{"compound": "amorphous InGaZnO4 of low density (5.24 g/cm³)", "system": "O atom (bonded to 1 In and 2 Zn; 3.10 Å from the defect) at an O vacancy holding two H (charge 0; as two H on metals; the missing O was bonded to 2 Ga and 1 Zn; nearest metals Zn at 1.7 Å, Ga at 2.0 Å, Ga at 2.7 Å, Zn at 2.8 Å and Zn at 3.5 Å)", "method": "DFT (r2SCAN)", "remark": "not checked against measurements; a learned potential made the glass; includes a lasting rearrangement of the glass; with the core hole its sign may differ", "initial-state chemical shift of the O 1s binding energy from its mean in the defect-free film [eV]": -0.54, "O 1s binding energy shift in the initial-state approximation, relative to the same atom without the defect [eV]": 0.06}